- Ta5MoTe4 (Cmmm): r²SCAN+rVV10 G 35 GPa, E 89 GPa
- BaLa2O4 (Pnma): a calculation of effective masses (r²SCAN on HSE06's structure, without spin-orbit coupling) energy separation to the next band at the valence band maximum 0.00 eV
- Cs2Cu7Sb2 (cesium copper antimonide) (#150): vdW-DF3-opt2 heat of formation 0.0 eV atom⁻¹
- MgMo2O5 (magnesium molybdenum oxide) (#63), (110)-oriented surface: r²SCAN+U adsorption energy of atomic hydrogen on a surface anion -0.46 eV
- Li2Cd3SnP4 (I-42m): r²SCAN+rVV10 net magnetization 0.0 μB per atom
- LaO(O3) (#54): r2SCAN meta-GGA average volume per atom 14 Å3/atom
- Rh-Pd-Au-In compound RhPdAuIn2 (#65), (511)-oriented surface: r2SCAN meta-GGA (remark: on (511), next to Rh) r2SCAN activation energy for dissociation of adsorbed H2 0.03 eV, H2 dissociation TS energy (r2SCAN) -0.52 eV
- CaFe6Al6 (Immm): r2SCAN meta-GGA calculated bandgap energy 0.0 eV
- Y3ZrTiPt3 (P-31m): r2SCAN meta-GGA bulk elastic modulus 97 GPa
- ZnInGa2As3Te (#7): r²SCAN+rVV10 bulk elastic modulus 64 GPa
- Cs2Be7FeHf8Te8 (#1): r²SCAN+rVV10 density ρ 7.47 g/cm^3, decomposition energy (negative if stable) 34 meV atom⁻¹, atomisation energy per atom 4.80 eV atom⁻¹, DOS(E_F) 0.27 per eV per atom
- ordered ZnSe0.25S0.75 (#215): r²SCAN+rVV10 G 34 GPa, E 88 GPa
- MnFe4Hg (P4/nmm): r2SCAN meta-GGA density ρ 9.53 g/cm^3, decomposition energy (negative if stable) 65 meV atom⁻¹, atomisation energy per atom 3.66 eV atom⁻¹, DOS(E_F) 0.60 per eV per atom
- Ru-Al compound RuAl2 (#139), (105)-oriented surface: r2SCAN meta-GGA surface energy σ 2.0 J m-2
- Sc-Rh-Al compound Sc3Rh4Al (#166), (01-18)-oriented surface: r2SCAN meta-GGA surface energy σ 1.8 J m-2
- Zr5ZnSb2 (Cmcm): r²SCAN+rVV10 heat of formation -0.6 eV atom⁻¹